Computed values

formula; symmetry; system; method; remark; result
Ru8Ga; I4/mmm; -; HSE06; -; electronic DOS in a window of about ±0.2 eV centered on the Fermi energy 0.540 states/eV per atom
Mn2Bi; P4/nmm; -; WC; not the ground state; "electronic DOS in a window of about ±0.2 eV centered on the Fermi energy 1.197 states/eV per atom; spin polarization near the Fermi level 11.78 %; largest local magnetic moment (spin contribution) 2.804 μ_B"
ScAu4; I4/m; [110] axis strained uniaxially by +0.8%; HSE06; -; "electronic DOS in a window of about ±0.2 eV centered on the Fermi energy 0.231 states/eV per atom; total energy per atom referenced to zero strain 0.421 meV atom⁻¹; uniaxial stress (tension positive) 0.940 GPa"
Au2Cu2SnSb; I4mm; +2% equibiaxial strain in (001); r²SCAN; -; "electronic DOS in a window of about ±0.2 eV centered on the Fermi energy 0.277 states/eV per atom; half-trace of the in-plane stress tensor (compression negative) 1.536 GPa"